{"formula": "cubic gallium phosphide", "case": "Pt in an interstitial position", "xc": "DD-RSH-CAM", "remark": "a lower state may be missing; this method missed its lab check on levels", "emission width at 300 K (electron capture at charge +1) [eV]": 0.28}
{"formula": "cubic aluminum phosphide", "case": "substitutional I impurity at the P site", "xc": "DD-RSH-CAM", "remark": "a charge may not be stable", "emission width at 300 K (hole capture at charge +1) [eV]": 0.31}
{"formula": "GaAl7N8", "sg": "#8", "case": "substitutional B impurity at the Al site, alloy with ordered site occupancy, 4b crystallographic site with 4 adjacent nitrogen atoms, 1.89 Å away on average", "xc": "HSE06", "emission width at 300 K (electron capture at charge +1) [eV]": 0.74}
{"formula": "zirconium silicate", "sg": "#141", "case": "substitutional Mn impurity at the Si site", "xc": "DD-RSH-CAM", "remark": "this method missed its lab check on levels", "emission width at 300 K (hole capture at charge -2) [eV]": 0.89}
{"formula": "rhombohedral lanthanum aluminate", "sg": "#167", "case": "Ag in an interstitial position", "xc": "HSE06", "remark": "a lower state may be missing; this method missed its lab check on levels", "emission width at 300 K (electron capture at charge +2) [eV]": 0.75}
{"formula": "MgZn3Se4", "sg": "#215", "case": "substitutional Na impurity at the Mg site, chemically ordered alloy", "xc": "HSE06", "remark": "not converged with the cell's size; a lower state may be missing; a charge may not be stable; not checked against measurements", "emission width at 300 K (electron capture at charge 0) [eV]": 0.35}
{"formula": "bixbyite dysprosium oxide", "case": "substitutional Co impurity at the Dy site, 8a site, CN = 6 (O), d_avg = 2.28 Å", "xc": "HSE06", "remark": "this method missed its lab check on levels", "emission width at 300 K (electron capture at charge 0) [eV]": 0.69}
{"formula": "InAl3P4", "sg": "P-43m", "case": "Rh on In's site, an ordered alloy", "xc": "HSE06", "emission width at 300 K (electron capture at charge 0) [eV]": 0.30}
{"formula": "monoclinic As2Se3", "sg": "P21/c", "case": "Pd on As's site, on the 4e site with 3 Se neighbours at a mean 2.42 Å", "xc": "HSE06", "emission width at 300 K (hole capture at charge -1) [eV]": 0.35}
{"formula": "B-niobium pentoxide", "case": "substitutional Co impurity at the Nb site", "xc": "DD-RSH-CAM", "remark": "this method missed its lab check on levels", "emission width at 300 K (electron capture at charge -1) [eV]": 0.75}
{"formula": "alpha-Ga2O3", "sg": "R-3c", "case": "K on Ga's site", "xc": "HSE06", "emission width at 300 K (electron capture at charge -1) [eV]": 0.79}
{"formula": "InAl3As4", "sg": "#215", "case": "substitutional Ru impurity at the Al site, chemically ordered alloy", "xc": "HSE06", "emission width at 300 K (hole capture at charge -1) [eV]": 0.25}
{"formula": "magnesium aluminate spinel", "case": "substitutional Sc impurity at the Mg site", "xc": "DD-RSH-CAM", "remark": "this method missed its lab check on levels", "emission width at 300 K (hole capture at charge 0) [eV]": 0.85}
{"formula": "Al7BN8", "sg": "#8", "case": "substitutional Nb impurity at the B site, chemically ordered alloy", "xc": "HSE06", "emission width at 300 K (electron capture at charge +2) [eV]": 0.68}